DFT results

compound & space group & system & functional & remark & result \\
\hline
MgC2 (magnesium acetylide) & P42/mnm & (100) slab, film 7.8 angstroms in thickness & DFT (LDA) & - & theoretical band gap Eg 2.3 eV \\
Al5 Nb1 Ti1 W1 & P4/mmm & Ga_Al center (next to 6 Al, 2 Nb, 2 Ti and 2 W), 1 out of 20 & DFT-HSE06 & - & D(E) averaged from about 0.4 eV below to about 0.4 eV above EF 0.387 states/eV per atom \\
As5 In6 Sb1 & P-4m2 & Zn_In center (site 3 of 3), x_Zn = 8.33% & DFT (LDA) & doubtful & total spin moment ms of the cell 0.000 μ_B; maximum local spin moment 0.000 μ_B \\
Mn2GeI6 & P-31m & - & rVV10 & not the ground state & maximum local spin moment 4.516 μ_B \\
As1 Ba1 P1 Ru2 & I4mm & neutral V_As center, periodic cell with 25 atoms & HSE12s & - & D(E) averaged from about 0.4 eV below to about 0.4 eV above EF 0.392 states/eV per atom \\
Co3 Cr1(0001) surface & P63/mmc & film 3.9 angstroms in thickness & DFT-r2SCAN & doubtful & D(E) averaged from about 0.2 eV below to about 0.2 eV above EF 0.990 states/eV per atom; spin polarization around the Fermi energy -68.23 %; maximum local spin moment 3.103 μ_B \\
ScBi2S4Cl & C2/m & P substituting for S (next to 1 Bi and 2 Sc), 1 in 12 & DFT-r2SCAN & - & lattice constant a 12.46 Å; b-axis length 3.858 Å; unit-cell parameter c 8.979 Å; average bond length at the dopant site (3 nearest neighbors) 2.745 Å; ΔV/V (per-atom volumes) -0.058 % \\
Y3Cu9Al2 & C2/m & neutral Al-on-Cu antisite (10-fold site), 28-atom cell & DFT-PBEsol & - & D(E) averaged from about 0.4 eV below to about 0.4 eV above EF 0.508 states/eV per atom \\